crystal	symmetry	theory	bulk modulus B$_{0}$ [GPa]
Pt-Pd-Bi compound Pt$_{3}$PdBi$_{8}$	R-3	PET-OMat-S (machine-learned potential)	68
CuInSSe	Cc	PBE	59
In$_{5}$Al$_{3}$As$_{2}$Sb$_{6}$	Pm	PBEsol	47
Al$_{2}$InGa$_{2}$P$_{5}$ (aluminum indium gallium phosphide)	Imm2	PBE	75
GaIn3Sb3As	Aem2	PET-OMat-S+D3(BJ) (machine-learned potential)	46
Ta-Mo compound Ta$_{2}$Mo$_{3}$	Fmmm	MACE-MPA-0 (machine-learned potential)	281
InAlO3	Imma	PBE	181
InAlSbAs	P3m1	PBE	48
Ru$_{2}$Sb$_{2}$TeS	P2$_{1}$	PET-OMat-S (machine-learned potential)	117
AlGa$_{3}$Te$_{2}$Se$_{2}$	P3m1	PBE+D3(BJ)	29
ordered InSe$_{0.75}$S$_{0.25}$	Pmn2$_{1}$	PET-MAD-S 1.6+D3(BJ) (machine-learned potential)	29
Y2Sc2InN5	I4/mmm	PBE	166